At the r2SCAN level, the C(i) defect in Ti3Se (Cmcm) shows an E_b of one added C atom of 1.92 eV, a ΔV_rel(C_i) of 4.0 Å^3 and a net spin moment change of the simulation cell after inserting one carbon atom of 0.00 Bohr magnetons.
At the r2SCAN level, the C(i) defect in m-Ni4B3 shows an E_b of one added C atom of -2.61 eV, a ΔV_rel(C_i) of 5.7 Å^3 and a net spin moment change of the simulation cell after inserting one carbon atom of 0.00 Bohr magnetons.
At the r2SCAN level, the C(i) defect in AlFe14Ge (Cmmm) shows an E_b of one added C atom of -0.59 eV, a ΔV_rel(C_i) of 5.2 Å^3 and a net spin moment change of the simulation cell after inserting one carbon atom of -0.60 Bohr magnetons.
According to r2SCAN, the C(i) defect in Hf5N2 (C2/c) has an E_b of one added C atom of 1.62 eV, a ΔV_rel(C_i) of 2.6 Å^3 and a net spin moment change of the simulation cell after inserting one carbon atom of 0.00 Bohr magnetons.
At the r2SCAN level, the C(i) defect in wurtzite gallium nitride (P6_3mc) shows an E_b of one added C atom of -5.87 eV, a ΔV_rel(C_i) of 14.1 Å^3 and a net spin moment change of the simulation cell after inserting one carbon atom of 2 Bohr magnetons.
According to r2SCAN, interstitial C in Ti2SiC (P63/mmc) has an E_b of one added C atom of -0.81 eV, a ΔV_rel(C_i) of 8.4 Å^3 and a net spin moment change of the simulation cell after inserting one carbon atom of 0.00 Bohr magnetons.
At the r2SCAN level, interstitial C in C49 TiSi2 (Cmcm) shows an E_b of one added C atom of -2.52 eV, a ΔV_rel(C_i) of 9.8 Å^3 and a net spin moment change of the simulation cell after inserting one carbon atom of 0.00 Bohr magnetons.
According to r2SCAN, the C(i) defect in Ti5O2 (C2/c) has an E_b of one added C atom of 1.55 eV, a ΔV_rel(C_i) of 3.8 Å^3 and a net spin moment change of the simulation cell after inserting one carbon atom of 0.00 Bohr magnetons.
According to r2SCAN, the C(i) defect in Sc3YO6 (Ia-3) has an E_b of one added C atom of -5.53 eV, a ΔV_rel(C_i) of 9.4 Å^3 and a net spin moment change of the simulation cell after inserting one carbon atom of 0.00 Bohr magnetons.
According to r2SCAN, the C(i) defect in Ni5Ge2 (P6_3cm) has an E_b of one added C atom of -1.72 eV, a ΔV_rel(C_i) of 8.4 Å^3 and a net spin moment change of the simulation cell after inserting one carbon atom of 0.00 Bohr magnetons.
According to r2SCAN, the C(i) defect in Pd4Ge (P-1) has an E_b of one added C atom of -2.08 eV, a ΔV_rel(C_i) of 12.2 Å^3 and a net spin moment change of the simulation cell after inserting one carbon atom of 0.00 Bohr magnetons.
According to r2SCAN, the C(i) defect in Cu6CaO8 (Fm-3m) (remark: with the framework broken) has an E_b of one added C atom of 0.92 eV.
At the r2SCAN level, the C(i) defect in Co9Ge4B2 (I-42m) shows an E_b of one added C atom of -2.08 eV, a ΔV_rel(C_i) of 7.4 Å^3 and a net spin moment change of the simulation cell after inserting one carbon atom of 1.28 Bohr magnetons.
According to r2SCAN, interstitial C in V3N2 (R-3c) has an E_b of one added C atom of -0.75 eV, a ΔV_rel(C_i) of 4.0 Å^3 and a net spin moment change of the simulation cell after inserting one carbon atom of 0.00 Bohr magnetons.
According to r2SCAN, the C(i) defect in cubic Laves phase Pt2La has an E_b of one added C atom of -2.39 eV, a ΔV_rel(C_i) of 21.3 Å^3 and a net spin moment change of the simulation cell after inserting one carbon atom of 0.00 Bohr magnetons.
At the r2SCAN level, the C(i) defect in NbTaC (P3m1) shows an E_b of one added C atom of 0.42 eV, a ΔV_rel(C_i) of 3.5 Å^3 and a net spin moment change of the simulation cell after inserting one carbon atom of 0.00 Bohr magnetons.
According to BEEF-vdW, the C(i) defect in SnPd6Hf (P4/mmm) has an E_b of one added C atom of -2.67 eV, a ΔV_rel(C_i) of 10.0 Å^3 and a net spin moment change of the simulation cell after inserting one carbon atom of 0.00 Bohr magnetons.
According to r2SCAN, the C(i) defect in ScSi3 (Cmcm) (remark: with one Si atom pushed out of its site, with the framework broken) has an E_b of one added C atom of -1.42 eV.
According to r2SCAN, the C(i) defect in V2TiC2 (Immm) has an E_b of one added C atom of 0.94 eV, a ΔV_rel(C_i) of -0.5 Å^3 and a net spin moment change of the simulation cell after inserting one carbon atom of 0.00 Bohr magnetons.
At the r2SCAN level, the C(i) defect in Ga2Fe3 (R-3m) shows an E_b of one added C atom of -1.13 eV, a ΔV_rel(C_i) of 6.6 Å^3 and a net spin moment change of the simulation cell after inserting one carbon atom of -1.86 Bohr magnetons.
According to r2SCAN, the C(i) defect in Al2Pd5Si (Pbam) has an E_b of one added C atom of -2.89 eV, a ΔV_rel(C_i) of 9.7 Å^3 and a net spin moment change of the simulation cell after inserting one carbon atom of 0.00 Bohr magnetons.
According to r2SCAN, the C(i) defect in W2Sr3O9 (C2/c) (remark: with the framework broken) has an E_b of one added C atom of -4.59 eV.
According to r2SCAN, the C(i) defect in orthorhombic magnesium silicon nitride (Pna2_1) (remark: with the framework broken) has an E_b of one added C atom of -5.60 eV.
According to r2SCAN, the C(i) defect in Ga8CuSc2 (P4/mmm) has an E_b of one added C atom of -1.96 eV, a ΔV_rel(C_i) of 12.9 Å^3 and a net spin moment change of the simulation cell after inserting one carbon atom of 0.00 Bohr magnetons.
At the r2SCAN level, the C(i) defect in Cd5Co2Hf4 (P2/m) shows an E_b of one added C atom of -0.12 eV, a ΔV_rel(C_i) of 8.5 Å^3 and a net spin moment change of the simulation cell after inserting one carbon atom of 0.00 Bohr magnetons.
According to r2SCAN+rVV10, the C(i) defect in Cd2Mg2TeSe3 (C2) has an E_b of one added C atom of -5.07 eV, a ΔV_rel(C_i) of 15.1 Å^3 and a net spin moment change of the simulation cell after inserting one carbon atom of 2 Bohr magnetons.
According to r2SCAN, the C(i) defect in SnNbTi2 (Cmcm) has an E_b of one added C atom of 1.44 eV, a ΔV_rel(C_i) of 7.1 Å^3 and a net spin moment change of the simulation cell after inserting one carbon atom of 0.00 Bohr magnetons.
At the r2SCAN level, the C(i) defect in AlTi2N (P6_3/mmc) shows an E_b of one added C atom of -1.15 eV, a ΔV_rel(C_i) of 5.6 Å^3 and a net spin moment change of the simulation cell after inserting one carbon atom of 0.00 Bohr magnetons.
At the r2SCAN level, the C(i) defect in Hf2ScN3 (P-3m1) (remark: with one N atom pushed out of its site) shows an E_b of one added C atom of -4.17 eV and a ΔV_rel(C_i) of 12.0 Å^3.
At the r2SCAN level, the C(i) defect in Mo5B3 (I4/mcm) shows an E_b of one added C atom of -1.97 eV, a ΔV_rel(C_i) of 6.9 Å^3 and a net spin moment change of the simulation cell after inserting one carbon atom of 0.00 Bohr magnetons.
At the r2SCAN level, interstitial C in MgZr3N (Pm-3m) shows an E_b of one added C atom of 1.21 eV, a ΔV_rel(C_i) of 4.6 Å^3 and a net spin moment change of the simulation cell after inserting one carbon atom of 0.00 Bohr magnetons.
At the r2SCAN level, the C(i) defect in TiZr2C2 (C2/m) shows an E_b of one added C atom of 1.71 eV, a ΔV_rel(C_i) of 2.3 Å^3 and a net spin moment change of the simulation cell after inserting one carbon atom of 0.00 Bohr magnetons.